Calculated properties

With DD-PBE0 on HSE06 geometries, we obtain for Zn replacing In next to Al replacing In in bixbyite In$_2$O$_3$ (charge 0, spin 1/2, on the In site with 6 O at a mean 2.18 Å and the In site with 6 O at a mean 2.19 Å, about C1 symmetry, nucleus: In with 6 O at 2.12 to 2.24 Å, 2.24 Å from the atom with the most spin) (remark: a lower, rearranged state exists) a C$_Q$(¹¹⁵In) of -161 MHz and a net unpaired spin inside the atomic Voronoi polyhedron of -0.007 electrons.

Calculations on an ordered monolayer of the phosphonic acid C6H6F9O3P (R-PO(OH)2 → RPO3H* + ½ H2, R = 1H,1H,2H,2H-perfluorohexyl) on bare Ir(111) surface (Γ = 2.24 molecules nm⁻², 1/cell) with rev-vdW-DF2 (remark: not checked against measurements) yield a bare-surface work function Φ$_0$ of 5.79 eV.

With r²SCAN+rVV10, we obtain for a zero-bias junction of FE Hf$_{0.5}$Zr$_{0.5}$O$_2$(001) (Pca2_1) with O-terminated RuO$_2$(100) on both sides (8 cation planes thick, ordered alloy, rutile RuO2 strained to fit the film, abrupt single-domain model, polarization counted from cubic fluorite, with 1/2 H added for each outermost cation at its top interface, at the bottom electrode) (remark: this method missed its lab check; an electrode reconstructed; sensitive to spin; includes any change in the interface's bonding) a change in electron barrier height on polarisation reversal (pointing away from the electrode minus towards it) of 1.61 eV and an effective screening length of the electrodes of 0.192 angstrom.

With HSE06 on r²SCAN+rVV10 geometries, we obtain for the antipolar Pbca phase of Hf$_{0.5}$Zr$_{0.5}$O$_2$ with Sr and Ta substituted on 6.25% and 12.5% of the cation sites, respectively (fully relaxed, single Hf$_{13}$Zr$_{13}$Ta$_4$Sr$_2$O$_{64}$ SQS) (remark: not checked against measurements) a highest occupied level relative to that of the polar Pca2_1 phase, aligned at the anions of 0.36 eV and a conduction band minimum relative to that of the polar Pca21 phase (aligned at the anions) of -0.15 eV.